Computed values

Compound  Symmetry  Case  Functional  Remark  Surface energy per unit area [J/m2]
AlMoNiTa  F$\bar{4}$3m  (110) surface plane, 8.7 Å film  DFT (PBEsol)  -  2.31
IrSr$_2$Zn  R3m  (11$\bar{2}$0) surface plane, 15.1 Å film  hybrid DFT (HSE06)  doubtful: it includes the strain energy of another functional's geometry  0.69
Ge$_2$HfNi  Pmn2$_1$  (100) surface plane, 3.9 Å film  DFT (PBEsol)  -  1.37
Co$_2$MoPt  I$\bar{4}$m2  (100) surface plane, 3.7 Å film  DFT (r2SCAN)  -  2.65
Ba$_2$IP  R$\bar{3}$m  (11$\bar{2}$0) surface plane, 4.7 Å film  DFT (PBEsol)  -  0.45
CSbTi$_2$  P6$_3$/mmc  (11$\bar{2}$0) surface plane, 8.0 Å film  PET-MAD-S 1.6 (machine-learned potential)  -  1.87
AsCaLaSe  R3m  (11$\bar{2}$0) surface plane, 12.8 Å film  optB88-vdW  doubtful: it includes the strain energy of another functional's geometry  1.13
Ag3SiTe4  Pmn21  (110) surface, 11.3 Å film  DFT (r2SCAN)  -  0.17
Zr4RhGa  I422  (100) surface, 13.3 Å film  hybrid DFT (HSE06)  doubtful: it includes the strain energy of another functional's geometry  1.90
Nb$_2$Te$_3$  C2/m  (100) surface plane, 6.2 Å film  PET-OMAD-S (machine-learned potential)  -  0.15
MoTa$_2$Ti  Immm  (010) surface plane, 9.2 Å film  hybrid DFT (HSE06)  doubtful: it includes the strain energy of another functional's geometry  2.43
Ca$_6$IrSr$_2$  Fm$\bar{3}$m  (111) surface plane, 13.0 Å film  optB88-vdW  doubtful: it includes the strain energy of another functional's geometry  0.52